- one In adatom on Si(111):Cl (one Cl on each surface Si): HSE06+D3(BJ)//r²SCAN+rVV10 (remark: the same calculation in r2SCAN+rVV10 missed its lab check on metal adatoms; the program warned about an electronic state; may depend on the cell and k-mesh) Eb of the adatom relative to the free atom (negative = bound) -1.608 eV
- H-covered (111) surface of diamond, reaction SiH3(g) + H* → SiH4(g) (abstraction by a radical) at a surface C atom, 0.88 nm² cell: r²SCAN+rVV10 difference in zero-point energy between the transition state and the adsorbed state -0.16 eV, zero-point energy correction to the transition-state energy relative to the separated reactants -0.13 eV, ZPE shift of the initial-state adsorption energy (before reaction) 0.02 eV, zero-point vibrational energy (ZPVE) correction to the reaction energy between separated reactants and separated products -0.07 eV
- α-cristobalite SiO2(101) with a single-silanol density of 4.9 nm⁻², band of the antisymmetric Si-C stretch of CH3 bonded to Si (mixed with the motion of the slab's own bonds; rock of CH3 bonded to Si; 2 modes per cell) at the reacting site before the step O-SiMe3* + ZrCl4 → O-ZrCl3* + SiMe3Cl (earlier: SiMe3(NMe2) binds at O-H and loses NMe2 as HNMe2), 1.6 nm² cell: PBEsol (remark: not checked against measurements; less sure, as it couples to atoms that were held; rough, from few k-points) IIR per cell (in-plane, x + y) 260 km/mol
- RuAl (Pm-3m), randomly placed Ru atoms on Al sites, 6.1 per 100 lattice sites, or 12% of the Al sites, begun with parallel moments: PBEsol mean absolute local magnetic moment 0.06 μ_B, max. abs. site magnetic moment 1.31 μ_B